crystal; space group; method; result
triclinic C23H27BrO4; P1; r2SCAN+rVV10; "number of electrons in occupied 2p states per C atom 2.8; barycentre of the filled part of the C 2p band referenced to the valence band edge E_v -4.82 eV; number of electrons in occupied 1s states per H atom 0.7; barycentre of the filled part of the H 1s band referenced to the valence band edge E_v -5.18 eV; number of electrons in occupied 2p states per O atom 4.4; barycentre of the filled part of the O 2p band referenced to the valence band edge E_v -4.23 eV"
trigonal MoGaGe; P3212; r2SCAN meta-GGA; "number of electrons in occupied 4s states per Ge atom 1.2; DOS-weighted average of E − E_F over occupied Ge 4s states -8.82 eV; number of electrons in occupied 4p states per Ge atom 2.6; DOS-weighted average of E − E_F over occupied Ge 4p states -3.97 eV"
La2Ru2I; P63/mmc; r2SCAN+rVV10; "number of electrons in occupied 5p states per I atom 5.3; DOS-weighted average of E − E_F over occupied I 5p states -4.96 eV"
Li2Ti2O5; C2/m; r2SCAN meta-GGA; "number of electrons in occupied 3d states per Ti atom 2.0; barycentre of the filled part of the Ti 3d band referenced to the valence band edge E_v -2.60 eV; number of electrons in occupied 2p states per O atom 5.0; barycentre of the filled part of the O 2p band referenced to the valence band edge E_v -1.90 eV"
tetragonal La4GeSb2; I-42d; r2SCAN+rVV10; "number of electrons in occupied 5d states per La atom 2.1; DOS-weighted average of E − E_F over occupied La 5d states -2.09 eV; number of electrons in occupied 4f states per La atom 0.1; DOS-weighted average of E − E_F over occupied La 4f states -1.59 eV; number of electrons in occupied 4s states per Ge atom 1.4; DOS-weighted average of E − E_F over occupied Ge 4s states -7.81 eV"
monoclinic C6H6N2O4S; P21; r2SCAN+rVV10; "number of electrons in occupied 2p states per N atom 3.2; barycentre of the filled part of the N 2p band referenced to the valence band edge E_v -5.32 eV; number of electrons in occupied 3p states per S atom 1.6; barycentre of the filled part of the S 3p band referenced to the valence band edge E_v -6.79 eV"
tetragonal ordered Rb0.2K0.8Br; I4/mmm; r2SCAN+rVV10; "number of electrons in occupied 4p states per Rb atom 6.0; barycentre of the filled part of the Rb 4p band referenced to the valence band edge E_v -8.57 eV; number of electrons in occupied 3p states per K atom 6.0; barycentre of the filled part of the K 3p band referenced to the valence band edge E_v -11.47 eV; number of electrons in occupied 4p states per Br atom 5.8; barycentre of the filled part of the Br 4p band referenced to the valence band edge E_v -0.47 eV"
NaBa4Ru3O12; P63mc; r2SCAN meta-GGA; "number of electrons in occupied 5p states per Ba atom 5.9; barycentre of the filled part of the Ba 5p band referenced to the valence band edge E_v -11.33 eV; number of electrons in occupied 4d states per Ru atom 5.6; barycentre of the filled part of the Ru 4d band referenced to the valence band edge E_v -4.27 eV; number of electrons in occupied 2p states per O atom 5.0; barycentre of the filled part of the O 2p band referenced to the valence band edge E_v -2.86 eV"